Relaxed structures from a DFT study of F at the Σ9 (114)[1-10] symmetric tilt grain boundary in fcc Cu

They can include metastable forms and reference structures, such as a clean host or a free molecule. Learned potentials proposed many of the starting structures, and made any amorphous part.

A periodic cell (Cu215F), relaxed in r2SCAN with the first 32 atoms held:
216
Lattice="10.1135 0 0 5.0567 10.727 0 0 0 22.9923" pbc="T T T"
Cu 5.689 7.987 0.037
Cu 8.217 7.987 0.037
Cu 10.745 7.987 0.037
Cu 13.273 7.987 0.037
Cu 3.16 4.641 0.603
Cu 5.689 4.641 0.603
Cu 8.217 4.641 0.603
Cu 10.745 4.641 0.603
Cu 0.632 0.581 1.017
Cu 3.16 0.581 1.017
Cu 5.689 0.581 1.017
Cu 8.217 0.581 1.017
Cu 4.425 6.601 1.585
Cu 6.953 6.601 1.585
Cu 9.481 6.601 1.585
Cu 12.009 6.601 1.585
Cu 0.632 1.237 21.408
Cu 3.16 1.237 21.408
Cu 5.689 1.237 21.408
Cu 8.217 1.237 21.408
Cu 4.425 5.945 21.976
Cu 6.953 5.945 21.976
Cu 9.481 5.945 21.976
Cu 12.009 5.945 21.976
Cu 6.953 10.004 22.389
Cu 9.481 10.004 22.389
Cu 12.009 10.004 22.389
Cu 14.538 10.004 22.389
Cu 1.896 2.623 22.955
Cu 4.425 2.623 22.955
Cu 6.953 2.623 22.955
Cu 9.481 2.623 22.955
Cu 4.425 9.209 2.014
Cu 6.952 9.209 2.015
Cu 9.48 9.208 2.014
Cu 12.009 9.207 2.014
Cu 3.161 2.743 2.145
Cu 5.689 2.744 2.146
Cu 8.218 2.743 2.145
Cu 10.746 2.743 2.145
Cu 3.163 5.03 3.025
Cu 5.691 5.03 3.026
Cu 8.219 5.029 3.026
Cu 10.747 5.029 3.026
Cu 1.896 0.829 3.16
Cu 4.424 0.83 3.161
Cu 6.954 0.83 3.162
Cu 9.482 0.829 3.16
Cu 5.689 7.46 3.578
Cu 8.216 7.459 3.579
Cu 10.745 7.458 3.578
Cu 13.274 7.461 3.576
Cu 1.899 3.254 4.222
Cu 4.425 3.254 4.225
Cu 6.955 3.254 4.225
Cu 9.482 3.254 4.222
Cu 5.69 9.753 4.311
Cu 8.217 9.752 4.308
Cu 10.747 9.751 4.301
Cu 13.277 9.753 4.307
Cu 4.426 5.72 5.045
Cu 6.959 5.719 5.045
Cu 9.485 5.719 5.044
Cu 12.014 5.719 5.045
Cu 5.692 1.399 5.25
Cu 10.748 1.402 5.248
Cu 3.161 1.4 5.253
Cu 8.223 1.4 5.253
Cu 4.429 8.029 5.747
Cu 6.957 8.029 5.747
Cu 9.488 8.028 5.745
Cu 12.013 8.028 5.743
Cu 10.75 3.936 6.246
Cu 3.161 3.937 6.254
Cu 5.693 3.941 6.25
Cu 8.225 3.937 6.254
Cu 9.488 10.342 6.444
Cu 12.013 10.342 6.443
Cu 6.955 10.343 6.454
Cu 14.545 10.342 6.454
Cu 3.163 6.305 7.194
Cu 5.696 6.313 7.188
Cu 8.228 6.306 7.196
Cu 10.752 6.304 7.194
Cu 1.896 2.079 7.287
Cu 4.431 2.087 7.276
Cu 6.959 2.086 7.275
Cu 9.494 2.078 7.287
Cu 5.698 8.604 7.915
Cu 8.233 8.603 7.901
Cu 10.755 8.602 7.911
Cu 13.276 8.601 7.9
Cu 4.433 4.511 8.341
Cu 6.96 4.511 8.341
Cu 9.494 4.498 8.349
Cu 12.012 4.499 8.349
Cu 0.639 0.297 8.491
Cu 3.162 0.307 8.461
Cu 5.696 0.31 8.461
Cu 8.229 0.304 8.46
Cu 3.164 2.598 9.354
Cu 5.696 2.6 9.353
Cu 8.227 2.596 9.354
Cu 10.753 2.576 9.367
Cu 4.433 6.846 9.485
Cu 6.965 6.847 9.484
Cu 9.494 6.854 9.489
Cu 12.017 6.854 9.489
Cu 6.976 9.437 9.88
Cu 14.533 9.434 9.879
Cu 9.491 9.464 9.897
Cu 12.016 9.463 9.897
Cu 10.755 4.733 10.501
Cu 3.168 4.756 10.487
Cu 5.698 4.758 10.491
Cu 8.229 4.753 10.488
Cu 3.22 0.694 10.861
Cu 5.697 0.698 10.888
Cu 8.174 0.691 10.861
F 0.631 0.804 11.18
Cu 5.697 8.085 11.445
Cu 1.923 2.709 11.547
Cu 4.433 2.714 11.54
Cu 6.961 2.713 11.541
Cu 9.47 2.708 11.547
Cu 8.223 8.107 11.465
Cu 10.754 8.103 11.464
Cu 13.285 8.107 11.466
Cu 4.427 6.078 12.096
Cu 6.968 6.079 12.095
Cu 9.492 6.085 12.092
Cu 12.016 6.084 12.093
Cu 9.487 10.146 12.517
Cu 12.018 10.144 12.518
Cu 6.957 10.166 12.477
Cu 14.548 10.163 12.478
Cu 3.165 4.112 13.08
Cu 5.697 4.122 13.076
Cu 8.229 4.112 13.079
Cu 10.754 4.108 13.079
Cu 3.164 1.516 13.519
Cu 5.696 1.515 13.523
Cu 8.229 1.514 13.519
Cu 4.44 8.001 13.627
Cu 6.954 8.003 13.626
Cu 9.491 7.979 13.643
Cu 12.016 7.978 13.644
Cu 10.753 1.575 13.676
Cu 4.43 5.7 14.512
Cu 6.965 5.7 14.51
Cu 9.492 5.695 14.517
Cu 12.016 5.694 14.518
Cu 5.696 9.921 14.638
Cu 8.215 9.905 14.642
Cu 13.289 9.904 14.643
Cu 10.752 9.892 14.656
Cu 1.915 3.276 15.096
Cu 4.437 3.268 15.078
Cu 6.956 3.268 15.078
Cu 9.479 3.277 15.096
Cu 5.695 7.471 15.708
Cu 8.221 7.473 15.711
Cu 10.752 7.468 15.723
Cu 13.284 7.472 15.713
Cu 1.91 0.97 15.829
Cu 4.432 0.971 15.806
Cu 6.954 0.971 15.807
Cu 9.476 0.97 15.829
Cu 3.169 5.001 16.539
Cu 5.695 5.003 16.535
Cu 8.221 5.002 16.539
Cu 10.752 5 16.542
Cu 4.431 9.322 16.74
Cu 6.954 9.322 16.739
Cu 9.48 9.326 16.737
Cu 12.018 9.325 16.737
Cu 5.693 2.689 17.248
Cu 3.168 2.688 17.252
Cu 8.217 2.688 17.252
Cu 10.749 2.689 17.257
Cu 4.429 6.778 17.74
Cu 6.955 6.778 17.74
Cu 9.482 6.776 17.742
Cu 12.015 6.777 17.743
Cu 0.633 0.374 17.956
Cu 3.163 0.373 17.955
Cu 5.689 0.375 17.951
Cu 8.216 0.373 17.955
Cu 4.428 4.404 18.686
Cu 6.955 4.403 18.685
Cu 9.483 4.403 18.688
Cu 12.013 4.403 18.688
Cu 5.69 8.628 18.767
Cu 8.217 8.629 18.766
Cu 10.746 8.63 18.761
Cu 13.275 8.629 18.766
Cu 1.897 2.108 19.421
Cu 4.426 2.108 19.419
Cu 6.953 2.109 19.418
Cu 9.481 2.108 19.421
Cu 3.163 6.202 19.833
Cu 5.69 6.202 19.831
Cu 8.217 6.202 19.833
Cu 10.746 6.203 19.832
Cu 6.953 10.399 19.968
Cu 9.482 10.4 19.967
Cu 12.009 10.4 19.967
Cu 14.538 10.399 19.967
Cu 4.424 8.111 20.847
Cu 6.953 8.111 20.847
Cu 9.482 8.112 20.845
Cu 12.009 8.111 20.844
Cu 5.69 3.85 20.979
Cu 3.162 3.851 20.981
Cu 8.218 3.851 20.981
Cu 10.746 3.851 20.98

A periodic cell (Cu215F), relaxed in r2SCAN with the first 32 atoms held:
216
Lattice="10.1135 0 0 5.0567 10.727 0 0 0 22.9923" pbc="T T T"
Cu 5.689 7.987 0.037
Cu 8.217 7.987 0.037
Cu 10.745 7.987 0.037
Cu 13.273 7.987 0.037
Cu 3.16 4.641 0.603
Cu 5.689 4.641 0.603
Cu 8.217 4.641 0.603
Cu 10.745 4.641 0.603
Cu 0.632 0.581 1.017
Cu 3.16 0.581 1.017
Cu 5.689 0.581 1.017
Cu 8.217 0.581 1.017
Cu 4.425 6.601 1.585
Cu 6.953 6.601 1.585
Cu 9.481 6.601 1.585
Cu 12.009 6.601 1.585
Cu 0.632 1.237 21.408
Cu 3.16 1.237 21.408
Cu 5.689 1.237 21.408
Cu 8.217 1.237 21.408
Cu 4.425 5.945 21.976
Cu 6.953 5.945 21.976
Cu 9.481 5.945 21.976
Cu 12.009 5.945 21.976
Cu 6.953 10.004 22.389
Cu 9.481 10.004 22.389
Cu 12.009 10.004 22.389
Cu 14.538 10.004 22.389
Cu 1.896 2.623 22.955
Cu 4.425 2.623 22.955
Cu 6.953 2.623 22.955
Cu 9.481 2.623 22.955
Cu 4.427 9.213 2.013
Cu 6.953 9.212 2.015
Cu 9.481 9.208 2.013
Cu 12.012 9.21 2.012
Cu 3.163 2.745 2.145
Cu 5.69 2.745 2.147
Cu 8.218 2.744 2.145
Cu 10.747 2.744 2.145
Cu 3.163 5.033 3.026
Cu 5.689 5.034 3.027
Cu 8.216 5.033 3.026
Cu 10.746 5.032 3.025
Cu 1.897 0.833 3.162
Cu 4.427 0.831 3.16
Cu 6.954 0.832 3.16
Cu 9.485 0.833 3.162
Cu 5.689 7.465 3.579
Cu 8.217 7.466 3.575
Cu 10.746 7.465 3.576
Cu 13.276 7.466 3.576
Cu 1.899 3.259 4.221
Cu 4.427 3.261 4.227
Cu 6.955 3.26 4.226
Cu 9.482 3.259 4.221
Cu 5.693 9.758 4.312
Cu 8.221 9.755 4.309
Cu 10.75 9.755 4.301
Cu 13.28 9.756 4.308
Cu 4.428 5.732 5.046
Cu 6.957 5.731 5.046
Cu 9.484 5.732 5.038
Cu 12.014 5.732 5.038
Cu 3.169 1.401 5.243
Cu 5.693 1.406 5.249
Cu 8.218 1.4 5.242
Cu 10.751 1.408 5.256
Cu 4.431 8.043 5.751
Cu 6.959 8.044 5.751
Cu 9.488 8.037 5.751
Cu 12.015 8.036 5.75
Cu 10.75 3.952 6.245
Cu 3.163 3.957 6.251
Cu 5.694 3.955 6.252
Cu 8.225 3.956 6.251
Cu 9.492 10.347 6.447
Cu 12.011 10.346 6.447
Cu 6.965 10.357 6.458
Cu 14.54 10.357 6.458
Cu 3.169 6.327 7.188
Cu 5.696 6.335 7.197
Cu 8.222 6.327 7.189
Cu 10.752 6.311 7.19
Cu 1.918 2.107 7.258
Cu 4.431 2.096 7.272
Cu 6.959 2.094 7.271
Cu 9.473 2.105 7.257
Cu 5.699 8.632 7.927
Cu 8.229 8.614 7.923
Cu 10.755 8.607 7.919
Cu 13.281 8.614 7.923
Cu 4.431 4.527 8.338
Cu 6.961 4.526 8.338
Cu 9.489 4.516 8.336
Cu 12.018 4.517 8.336
Cu 0.641 0.325 8.448
Cu 3.182 0.321 8.466
Cu 5.696 0.315 8.469
Cu 8.21 0.318 8.466
Cu 5.695 2.609 9.349
Cu 8.197 2.612 9.35
Cu 3.192 2.614 9.35
F 10.747 2.251 9.453
Cu 4.432 6.879 9.484
Cu 6.962 6.88 9.484
Cu 9.493 6.853 9.484
Cu 12.015 6.852 9.484
Cu 6.963 9.501 9.916
Cu 9.493 9.473 9.911
Cu 12.016 9.473 9.912
Cu 14.546 9.5 9.914
Cu 10.754 4.713 10.465
Cu 3.163 4.764 10.479
Cu 5.697 4.78 10.478
Cu 8.231 4.763 10.478
Cu 0.638 0.727 10.925
Cu 3.187 0.712 10.898
Cu 5.697 0.708 10.897
Cu 8.205 0.71 10.898
Cu 4.436 2.734 11.532
Cu 6.956 2.733 11.531
Cu 5.697 8.095 11.45
Cu 8.226 8.091 11.455
Cu 10.753 8.094 11.461
Cu 13.282 8.089 11.455
Cu 1.935 2.727 11.581
Cu 9.458 2.728 11.577
Cu 4.433 6.08 12.096
Cu 6.962 6.08 12.095
Cu 9.498 6.064 12.08
Cu 12.009 6.063 12.081
Cu 6.96 10.145 12.507
Cu 9.492 10.128 12.519
Cu 12.011 10.126 12.519
Cu 14.543 10.142 12.506
Cu 3.176 4.128 13.086
Cu 5.697 4.121 13.079
Cu 8.217 4.128 13.084
Cu 10.753 4.116 13.076
Cu 3.172 1.501 13.518
Cu 5.695 1.507 13.506
Cu 8.219 1.5 13.517
Cu 10.752 1.51 13.51
Cu 4.434 7.978 13.637
Cu 6.958 7.978 13.636
Cu 9.488 7.96 13.633
Cu 12.019 7.959 13.634
Cu 4.435 5.689 14.522
Cu 6.961 5.689 14.521
Cu 9.492 5.685 14.52
Cu 12.017 5.684 14.52
Cu 5.694 9.887 14.655
Cu 8.223 9.879 14.654
Cu 10.751 9.875 14.66
Cu 13.279 9.879 14.653
Cu 1.903 3.254 15.075
Cu 4.432 3.253 15.072
Cu 6.961 3.253 15.072
Cu 9.489 3.254 15.075
Cu 5.696 7.461 15.717
Cu 8.223 7.461 15.718
Cu 10.752 7.46 15.718
Cu 13.281 7.46 15.719
Cu 1.901 0.959 15.801
Cu 4.429 0.957 15.8
Cu 6.956 0.957 15.8
Cu 9.484 0.959 15.801
Cu 3.168 4.988 16.539
Cu 5.697 4.988 16.538
Cu 8.224 4.989 16.538
Cu 10.752 4.989 16.538
Cu 4.429 9.314 16.745
Cu 6.956 9.315 16.745
Cu 9.482 9.313 16.747
Cu 12.014 9.313 16.747
Cu 3.165 2.677 17.244
Cu 5.692 2.678 17.241
Cu 8.22 2.677 17.244
Cu 10.749 2.677 17.243
Cu 4.428 6.767 17.744
Cu 6.957 6.768 17.743
Cu 9.485 6.768 17.742
Cu 12.013 6.768 17.743
Cu 0.634 0.369 17.949
Cu 3.161 0.367 17.948
Cu 5.69 0.367 17.948
Cu 8.218 0.367 17.947
Cu 4.429 4.395 18.684
Cu 6.957 4.395 18.684
Cu 9.486 4.395 18.683
Cu 12.014 4.395 18.684
Cu 5.689 8.621 18.768
Cu 8.217 8.621 18.77
Cu 10.746 8.622 18.768
Cu 13.275 8.62 18.77
Cu 1.897 2.103 19.416
Cu 4.426 2.102 19.415
Cu 6.953 2.102 19.415
Cu 9.482 2.102 19.415
Cu 3.161 6.195 19.833
Cu 5.69 6.195 19.833
Cu 8.219 6.195 19.833
Cu 10.747 6.196 19.833
Cu 6.952 10.397 19.965
Cu 9.481 10.396 19.965
Cu 12.01 10.397 19.965
Cu 14.538 10.397 19.964
Cu 4.425 8.108 20.847
Cu 6.952 8.109 20.847
Cu 9.48 8.109 20.847
Cu 12.008 8.109 20.847
Cu 3.163 3.847 20.979
Cu 5.692 3.846 20.977
Cu 8.22 3.848 20.979
Cu 10.748 3.848 20.979

A periodic cell (Cu215F), relaxed in r2SCAN with the first 32 atoms held:
216
Lattice="10.1135 0 0 5.0567 10.727 0 0 0 22.9923" pbc="T T T"
Cu 5.689 7.987 0.037
Cu 8.217 7.987 0.037
Cu 10.745 7.987 0.037
Cu 13.273 7.987 0.037
Cu 3.16 4.641 0.603
Cu 5.689 4.641 0.603
Cu 8.217 4.641 0.603
Cu 10.745 4.641 0.603
Cu 0.632 0.581 1.017
Cu 3.16 0.581 1.017
Cu 5.689 0.581 1.017
Cu 8.217 0.581 1.017
Cu 4.425 6.601 1.585
Cu 6.953 6.601 1.585
Cu 9.481 6.601 1.585
Cu 12.009 6.601 1.585
Cu 0.632 1.237 21.408
Cu 3.16 1.237 21.408
Cu 5.689 1.237 21.408
Cu 8.217 1.237 21.408
Cu 4.425 5.945 21.976
Cu 6.953 5.945 21.976
Cu 9.481 5.945 21.976
Cu 12.009 5.945 21.976
Cu 6.953 10.004 22.389
Cu 9.481 10.004 22.389
Cu 12.009 10.004 22.389
Cu 14.538 10.004 22.389
Cu 1.896 2.623 22.955
Cu 4.425 2.623 22.955
Cu 6.953 2.623 22.955
Cu 9.481 2.623 22.955
Cu 4.427 9.214 2.011
Cu 6.955 9.214 2.013
Cu 9.482 9.213 2.014
Cu 12.012 9.213 2.012
Cu 3.162 2.748 2.143
Cu 5.692 2.747 2.146
Cu 8.219 2.748 2.144
Cu 10.747 2.749 2.142
Cu 3.166 5.036 3.023
Cu 5.69 5.036 3.026
Cu 8.217 5.037 3.025
Cu 10.747 5.037 3.024
Cu 1.897 0.842 3.162
Cu 4.424 0.84 3.162
Cu 6.957 0.84 3.161
Cu 9.485 0.843 3.161
Cu 5.689 7.471 3.574
Cu 8.215 7.473 3.573
Cu 10.746 7.471 3.571
Cu 13.277 7.471 3.572
Cu 1.897 3.267 4.219
Cu 4.428 3.264 4.22
Cu 6.957 3.267 4.225
Cu 9.485 3.267 4.22
Cu 5.693 9.767 4.305
Cu 8.218 9.769 4.304
Cu 10.749 9.767 4.3
Cu 13.282 9.768 4.301
Cu 4.431 5.738 5.042
Cu 6.957 5.74 5.041
Cu 9.485 5.741 5.035
Cu 12.017 5.739 5.032
Cu 5.694 1.416 5.248
Cu 3.161 1.42 5.257
Cu 8.228 1.418 5.254
Cu 10.752 1.422 5.256
Cu 4.433 8.05 5.743
Cu 6.957 8.052 5.743
Cu 9.485 8.055 5.733
Cu 12.02 8.053 5.73
Cu 3.17 3.955 6.235
Cu 5.694 3.958 6.247
Cu 8.222 3.957 6.242
Cu 10.755 3.964 6.245
Cu 9.487 10.368 6.445
Cu 12.016 10.365 6.44
Cu 14.55 10.367 6.448
Cu 6.956 10.368 6.455
Cu 3.168 6.33 7.182
Cu 5.699 6.33 7.188
Cu 8.227 6.333 7.187
Cu 10.759 6.338 7.166
Cu 1.897 2.12 7.296
Cu 4.432 2.108 7.279
Cu 6.961 2.104 7.276
Cu 9.494 2.111 7.295
Cu 5.698 8.628 7.915
Cu 8.216 8.645 7.894
Cu 10.766 8.647 7.885
Cu 13.296 8.634 7.893
Cu 4.43 4.521 8.334
Cu 6.963 4.518 8.339
Cu 9.477 4.497 8.299
Cu 12.033 4.528 8.325
Cu 0.638 0.34 8.482
Cu 3.168 0.335 8.47
Cu 5.698 0.336 8.468
Cu 8.221 0.315 8.462
Cu 3.154 2.616 9.367
Cu 5.695 2.61 9.36
Cu 8.232 2.583 9.368
Cu 10.759 2.656 9.409
Cu 12.074 6.949 9.425
Cu 9.476 7.056 9.374
Cu 4.445 6.865 9.476
Cu 6.967 6.86 9.481
Cu 6.959 9.476 9.914
Cu 9.486 9.502 9.913
Cu 12.011 9.479 9.904
Cu 14.546 9.472 9.91
F 10.27 5.219 10.238
Cu 8.14 4.693 10.528
Cu 3.169 4.766 10.471
Cu 5.687 4.776 10.482
Cu 0.637 0.707 10.895
Cu 3.16 0.708 10.896
Cu 5.683 0.708 10.898
Cu 8.21 0.683 10.887
Cu 13.267 8.069 11.449
Cu 4.422 2.728 11.538
Cu 5.692 8.077 11.456
Cu 8.232 8.07 11.452
Cu 10.751 8.108 11.465
Cu 1.897 2.706 11.563
Cu 6.952 2.696 11.555
Cu 9.472 2.65 11.597
Cu 9.509 6.032 12.114
Cu 11.989 6.028 12.063
Cu 4.413 6.063 12.1
Cu 6.957 6.069 12.111
Cu 6.954 10.118 12.509
Cu 9.476 10.131 12.519
Cu 12.01 10.133 12.52
Cu 14.537 10.116 12.508
Cu 3.154 4.109 13.077
Cu 5.689 4.106 13.087
Cu 8.222 4.095 13.091
Cu 10.748 4.062 13.125
Cu 3.163 1.493 13.525
Cu 5.684 1.499 13.516
Cu 8.209 1.48 13.543
Cu 10.748 1.477 13.53
Cu 9.482 7.944 13.624
Cu 12.012 7.942 13.618
Cu 4.432 7.957 13.639
Cu 6.954 7.961 13.642
Cu 4.43 5.672 14.525
Cu 6.954 5.671 14.53
Cu 9.482 5.665 14.52
Cu 12.009 5.668 14.506
Cu 5.688 9.871 14.656
Cu 8.219 9.863 14.655
Cu 10.745 9.858 14.653
Cu 13.271 9.856 14.654
Cu 1.908 3.237 15.092
Cu 4.426 3.242 15.077
Cu 6.951 3.239 15.083
Cu 9.477 3.233 15.095
Cu 5.691 7.449 15.719
Cu 8.221 7.449 15.718
Cu 10.748 7.447 15.713
Cu 13.271 7.446 15.71
Cu 1.896 0.941 15.809
Cu 4.424 0.944 15.804
Cu 6.947 0.94 15.805
Cu 9.476 0.937 15.81
Cu 3.159 4.98 16.536
Cu 5.689 4.978 16.546
Cu 8.219 4.979 16.543
Cu 10.748 4.979 16.538
Cu 4.422 9.298 16.747
Cu 6.95 9.302 16.748
Cu 9.48 9.3 16.746
Cu 12.008 9.299 16.747
Cu 5.687 2.666 17.248
Cu 10.746 2.665 17.248
Cu 3.163 2.667 17.25
Cu 8.214 2.666 17.25
Cu 4.422 6.762 17.742
Cu 6.952 6.761 17.744
Cu 9.482 6.761 17.742
Cu 12.009 6.761 17.743
Cu 3.157 0.356 17.949
Cu 0.627 0.356 17.953
Cu 5.684 0.355 17.95
Cu 8.212 0.355 17.951
Cu 4.422 4.391 18.686
Cu 6.953 4.389 18.688
Cu 9.482 4.389 18.686
Cu 12.009 4.39 18.685
Cu 5.684 8.614 18.773
Cu 8.213 8.614 18.77
Cu 10.742 8.614 18.771
Cu 13.269 8.614 18.772
Cu 1.894 2.097 19.416
Cu 4.423 2.096 19.416
Cu 6.951 2.095 19.415
Cu 9.48 2.097 19.417
Cu 3.159 6.192 19.833
Cu 5.687 6.193 19.834
Cu 8.217 6.191 19.832
Cu 10.744 6.192 19.833
Cu 6.949 10.393 19.968
Cu 9.476 10.392 19.968
Cu 12.004 10.392 19.968
Cu 14.532 10.392 19.968
Cu 4.421 8.106 20.849
Cu 6.951 8.106 20.848
Cu 9.478 8.106 20.848
Cu 12.006 8.106 20.849
Cu 3.16 3.845 20.979
Cu 5.689 3.844 20.976
Cu 8.217 3.845 20.98
Cu 10.746 3.846 20.981

A periodic cell (Cu215F), relaxed in r2SCAN with the first 32 atoms held:
216
Lattice="10.1135 0 0 5.0567 10.727 0 0 0 22.9923" pbc="T T T"
Cu 5.689 7.987 0.037
Cu 8.217 7.987 0.037
Cu 10.745 7.987 0.037
Cu 13.273 7.987 0.037
Cu 3.16 4.641 0.603
Cu 5.689 4.641 0.603
Cu 8.217 4.641 0.603
Cu 10.745 4.641 0.603
Cu 0.632 0.581 1.017
Cu 3.16 0.581 1.017
Cu 5.689 0.581 1.017
Cu 8.217 0.581 1.017
Cu 4.425 6.601 1.585
Cu 6.953 6.601 1.585
Cu 9.481 6.601 1.585
Cu 12.009 6.601 1.585
Cu 0.632 1.237 21.408
Cu 3.16 1.237 21.408
Cu 5.689 1.237 21.408
Cu 8.217 1.237 21.408
Cu 4.425 5.945 21.976
Cu 6.953 5.945 21.976
Cu 9.481 5.945 21.976
Cu 12.009 5.945 21.976
Cu 6.953 10.004 22.389
Cu 9.481 10.004 22.389
Cu 12.009 10.004 22.389
Cu 14.538 10.004 22.389
Cu 1.896 2.623 22.955
Cu 4.425 2.623 22.955
Cu 6.953 2.623 22.955
Cu 9.481 2.623 22.955
Cu 4.425 9.211 2.018
Cu 6.952 9.211 2.02
Cu 9.482 9.21 2.013
Cu 12.008 9.21 2.012
Cu 3.163 2.745 2.145
Cu 5.691 2.746 2.145
Cu 8.218 2.745 2.145
Cu 10.747 2.745 2.145
Cu 3.163 5.033 3.027
Cu 5.691 5.035 3.029
Cu 8.219 5.033 3.026
Cu 10.747 5.032 3.025
Cu 1.897 0.834 3.157
Cu 4.426 0.835 3.162
Cu 6.955 0.834 3.161
Cu 9.484 0.833 3.156
Cu 5.688 7.473 3.58
Cu 8.217 7.463 3.58
Cu 10.746 7.464 3.575
Cu 13.274 7.464 3.579
Cu 1.899 3.259 4.221
Cu 4.426 3.258 4.225
Cu 6.958 3.257 4.224
Cu 9.484 3.258 4.221
Cu 5.692 9.767 4.324
Cu 8.223 9.756 4.303
Cu 10.749 9.757 4.305
Cu 13.276 9.755 4.301
Cu 4.428 5.738 5.044
Cu 6.96 5.739 5.044
Cu 9.489 5.728 5.043
Cu 12.011 5.727 5.044
Cu 3.159 1.396 5.25
Cu 5.694 1.406 5.248
Cu 8.228 1.394 5.249
Cu 10.75 1.403 5.252
Cu 9.489 8.038 5.746
Cu 12.013 8.037 5.746
Cu 4.428 8.051 5.754
Cu 6.959 8.053 5.754
Cu 3.168 3.959 6.245
Cu 5.695 3.957 6.244
Cu 8.22 3.959 6.245
Cu 10.75 3.941 6.251
Cu 12.016 10.349 6.447
Cu 9.488 10.351 6.447
Cu 6.955 10.357 6.475
Cu 14.55 10.356 6.476
Cu 3.159 6.328 7.191
Cu 5.696 6.333 7.179
Cu 8.231 6.329 7.191
Cu 10.752 6.319 7.19
Cu 1.921 2.102 7.258
Cu 4.434 2.106 7.269
Cu 6.957 2.103 7.269
Cu 9.468 2.1 7.258
Cu 5.698 8.622 7.918
Cu 8.22 8.629 7.914
Cu 10.754 8.613 7.918
Cu 13.288 8.627 7.915
Cu 4.436 4.539 8.332
Cu 6.955 4.538 8.333
Cu 9.485 4.516 8.335
Cu 12.02 4.516 8.336
Cu 3.209 0.329 8.464
Cu 5.695 0.326 8.466
Cu 8.184 0.326 8.465
F 0.669 0.589 8.768
Cu 8.206 2.62 9.35
Cu 10.748 2.634 9.342
Cu 3.184 2.623 9.351
Cu 5.694 2.62 9.35
Cu 4.435 6.888 9.476
Cu 6.961 6.888 9.476
Cu 9.493 6.872 9.48
Cu 12.016 6.872 9.481
Cu 6.975 9.475 9.902
Cu 9.491 9.486 9.91
Cu 12.017 9.484 9.91
Cu 14.532 9.475 9.901
Cu 3.174 4.789 10.476
Cu 5.697 4.786 10.476
Cu 8.22 4.787 10.475
Cu 10.754 4.763 10.479
Cu 0.637 0.7 10.927
Cu 3.181 0.717 10.898
Cu 5.697 0.72 10.896
Cu 8.214 0.716 10.895
Cu 1.908 2.73 11.524
Cu 4.434 2.74 11.533
Cu 6.957 2.739 11.533
Cu 9.483 2.731 11.524
Cu 5.697 8.113 11.455
Cu 8.225 8.105 11.465
Cu 10.752 8.103 11.458
Cu 13.281 8.103 11.464
Cu 4.435 6.087 12.099
Cu 6.959 6.087 12.098
Cu 9.491 6.084 12.09
Cu 12.016 6.084 12.091
Cu 6.966 10.143 12.513
Cu 9.493 10.14 12.519
Cu 12.01 10.14 12.518
Cu 14.537 10.141 12.513
Cu 3.167 4.124 13.076
Cu 5.697 4.125 13.08
Cu 8.226 4.124 13.076
Cu 10.753 4.122 13.072
Cu 3.169 1.515 13.512
Cu 5.694 1.512 13.509
Cu 8.218 1.513 13.513
Cu 10.75 1.515 13.501
Cu 4.433 7.976 13.644
Cu 6.958 7.977 13.644
Cu 9.487 7.974 13.641
Cu 12.018 7.974 13.64
Cu 4.432 5.688 14.522
Cu 6.961 5.689 14.522
Cu 9.49 5.688 14.519
Cu 12.017 5.688 14.519
Cu 5.694 9.889 14.655
Cu 8.222 9.888 14.655
Cu 10.75 9.886 14.662
Cu 13.278 9.888 14.656
Cu 1.903 3.256 15.068
Cu 4.432 3.257 15.072
Cu 6.961 3.257 15.072
Cu 9.49 3.256 15.068
Cu 5.695 7.461 15.722
Cu 8.223 7.461 15.721
Cu 10.751 7.463 15.718
Cu 13.279 7.461 15.721
Cu 1.899 0.962 15.798
Cu 4.428 0.962 15.805
Cu 6.955 0.963 15.805
Cu 9.485 0.963 15.798
Cu 3.165 4.989 16.538
Cu 5.695 4.99 16.539
Cu 8.224 4.989 16.538
Cu 10.752 4.99 16.537
Cu 4.428 9.316 16.744
Cu 6.956 9.316 16.744
Cu 9.483 9.315 16.746
Cu 12.013 9.316 16.746
Cu 3.163 2.679 17.242
Cu 5.693 2.68 17.243
Cu 8.223 2.679 17.241
Cu 10.75 2.68 17.242
Cu 4.427 6.767 17.745
Cu 6.957 6.767 17.745
Cu 9.485 6.768 17.744
Cu 12.012 6.768 17.744
Cu 0.633 0.37 17.947
Cu 3.16 0.369 17.947
Cu 8.219 0.369 17.947
Cu 5.689 0.368 17.951
Cu 4.427 4.395 18.685
Cu 6.956 4.395 18.684
Cu 9.484 4.396 18.684
Cu 12.012 4.396 18.685
Cu 5.69 8.622 18.767
Cu 8.217 8.622 18.769
Cu 10.746 8.623 18.768
Cu 13.275 8.622 18.769
Cu 1.897 2.103 19.415
Cu 4.425 2.102 19.414
Cu 6.954 2.102 19.414
Cu 9.482 2.103 19.415
Cu 3.161 6.196 19.834
Cu 5.69 6.195 19.834
Cu 8.219 6.195 19.833
Cu 10.746 6.196 19.834
Cu 6.952 10.397 19.965
Cu 9.479 10.397 19.965
Cu 12.011 10.397 19.965
Cu 14.538 10.397 19.965
Cu 4.425 8.109 20.847
Cu 6.952 8.109 20.847
Cu 9.48 8.109 20.846
Cu 12.009 8.109 20.846
Cu 3.161 3.846 20.98
Cu 5.689 3.846 20.978
Cu 8.217 3.847 20.98
Cu 10.746 3.847 20.978
